monoclinic Ti$_3$SiO$_8$ [P2/m, #10], neutral V$_{O}$ (site 2 of 4), 48-atom cell / LC-ωPBE / calculated HOMO-LUMO gap 6.056 eV / total magnetization of the cell 2 μ_B / largest local spin magnetic moment μ$_{spin}$ 0.623 μ_B
orthorhombic ordered Cd$_{0.2}$Hg$_{0.4}$Zn$_{0.4}$Se [F222, #22], Sb$_{Se}$ (next to 2 Hg and 2 Zn), 1 in 15 / BEEF-vdW / calculated HOMO-LUMO gap 0.000 eV
wolframite-type gallium orthotantalate [P2/c, #13], Pt$_{Ga}$, 12.5% Pt / AK13 / calculated HOMO-LUMO gap 0.678 eV
Ag2SnSTe2 [Cm], Bi substituting for Te, 1 in 12 / TM / calculated HOMO-LUMO gap 0.000 eV
Ti4InN3 [P63/mmc] / LAK / calculated HOMO-LUMO gap 0.000 eV
rhombohedral In$_7$P$_5$Sb$_2$ [R3m, #160], neutral V$_{P}$ (site 5 of 5), 42-atom cell / r2SCAN+D3(BJ) / calculated HOMO-LUMO gap 0.000 eV
Rb2CdSe2O6 [R-3m], As substituting for O, 1 in 24 / DD-r2SCANH / calculated HOMO-LUMO gap 3.370 eV / total magnetization of the cell 1 μ_B / largest local spin magnetic moment μ$_{spin}$ 0.430 μ_B
half-Heusler TiPtGe [F-43m], Ni substituting for Ti, 1 in 8 / DFT-HSE06 / calculated HOMO-LUMO gap 0.000 eV / total magnetization of the cell 2 μ_B / largest local spin magnetic moment μ$_{spin}$ 1.330 μ_B
In4Se3S [P63mc] / rVV10 / calculated HOMO-LUMO gap 0.104 eV
trigonal YScN$_2$ (yttrium scandium nitride) [P$\bar{3}$m1, #164], neutral V$_{Y}$ (site 1 of 2), 48-atom cell / DFT (LDA) (remark: doubtful: the moment doesn't fit the electron count, so bands are partly filled on this k-mesh) / calculated HOMO-LUMO gap 0.000 eV
niobium trisulphide-I [P$\bar{1}$, #2], Mn$_{Nb}$ (site 2 of 2), 1 in 8 / GAM / calculated HOMO-LUMO gap 0.161 eV
cubic Mg$_6$SnO$_8$ (magnesium tin oxide) [Fm$\bar{3}$m, #225], Cu$_{Mg}$, 1 in 24 / mBEEF / calculated HOMO-LUMO gap 1.037 eV
orthorhombic ordered In$_{0.6}$Ga$_{0.4}$Sb [F222, #22] / SCAN+rVV10 / calculated HOMO-LUMO gap 0.000 eV
monoclinic AuGa$_5$Te$_8$ (gold gallium telluride) [C2, #5], neutral Ga$_{i}$, 56-atom cell / DFT-PBEsol / calculated HOMO-LUMO gap 0.000 eV
H6Cu3ZnO6Cl2 [P-3m1], neutral H vacancy, 36-atom cell / DFT-HSE06 / calculated HOMO-LUMO gap 1.213 eV / total magnetization of the cell 5 μ_B / largest local spin magnetic moment μ$_{spin}$ 0.772 μ_B
orthorhombic ordered In$_{0.5}$Ga$_{0.5}$P$_{0.75}$As$_{0.25}$ [Amm2, #38], Ti$_{In}$, 1 in 8 / DFT-HSE06 / calculated HOMO-LUMO gap 1.495 eV / total magnetization of the cell 1 μ_B / largest local spin magnetic moment μ$_{spin}$ 0.838 μ_B
KVS2O8 [R-3], neutral O interstitial, 36-atom cell / PBEsol0 / calculated HOMO-LUMO gap 1.607 eV / total magnetization of the cell 4 μ_B / largest local spin magnetic moment μ$_{spin}$ 1.597 μ_B
cubic NaTl$_2$AlF$_6$ (sodium thallium aluminum fluoride) [Fm$\bar{3}$m, #225], Hg$_{Tl}$, 1 in 8 / DD-RSH-CAM / calculated HOMO-LUMO gap 3.438 eV / total magnetization of the cell 1 μ_B / largest local spin magnetic moment μ$_{spin}$ 0.618 μ_B
α-V2O5 [Pmmn], Mn substituting for V, 1 in 8 / DFT-HSE06 / calculated HOMO-LUMO gap 2.820 eV / total magnetization of the cell 2 μ_B / largest local spin magnetic moment μ$_{spin}$ 1.975 μ_B
cubic MgYHgTl intermetallic [F$\bar{4}$3m, #216], neutral V$_{Mg}$, 32-atom cell / DFT-PBEsol / calculated HOMO-LUMO gap 0.000 eV
orthorhombic ordered In$_{0.25}$Ga$_{0.75}$As [Pmm2, #25], Ge$_{In}$, 1 in 4 / DFT-PBEsol / calculated HOMO-LUMO gap 0.000 eV
MgHg2Te3 [P3m1] / PBEsol+D3(BJ) / calculated HOMO-LUMO gap 0.000 eV
trigonal ordered W$_{0.5}$Mo$_{0.5}$S$_{0.75}$Te$_{1.25}$ [P3m1, #156], Cl$_{S}$ (site 3 of 3), 1 in 12 / DFT-HSE06 / calculated HOMO-LUMO gap 0.000 eV
orthorhombic SrZnO$_2$ (strontium zincate) [Pna2$_1$, #33], H$_{O}$ (site 1 of 2), 1 in 16 / DFT-HSE06 / calculated HOMO-LUMO gap 0.000 eV
trigonal ordered SnS$_{1.5}$Se$_{0.5}$ [P3m1, #156], Sb$_{Sn}$ (next to 6 S), 1 in 8 / r2SCAN+D3(BJ) / calculated HOMO-LUMO gap 0.000 eV
Ca₄SmB₃O₁₀ [Cm] / DFT-HSE06 / calculated HOMO-LUMO gap 4.478 eV / largest local spin magnetic moment μ$_{spin}$ 4.895 μ_B
Rb2TeN2 [C2/c], Si substituting for N, 1 in 12 / DFT-HSE06 / calculated HOMO-LUMO gap 1.299 eV / total magnetization of the cell 1 μ_B / largest local spin magnetic moment μ$_{spin}$ 0.232 μ_B
HfSn2Se6 [R-3], Te substituting for Se, 1 in 24 / optB88-vdW / calculated HOMO-LUMO gap 0.129 eV
tetragonal ZnSb$_2$ (zinc antimonide) [P4$_3$2$_1$2, #96], Al$_{Zn}$, 1 in 8 / DFT-PBEsol / calculated HOMO-LUMO gap 0.000 eV
In4Al2P5As [Pmm2], Ga substituting for Al (site 1 of 2), 1 in 4 / HSEsol / calculated HOMO-LUMO gap 1.524 eV
CoSe (cobalt monoselenide), 2D slab / DFT-HSE06 / calculated HOMO-LUMO gap 0.000 eV
tetragonal KNaEuNbO$_5$ [P4/nmm, #129] / DFT-HSE06 / calculated HOMO-LUMO gap 3.567 eV / largest local spin magnetic moment μ$_{spin}$ 6.005 μ_B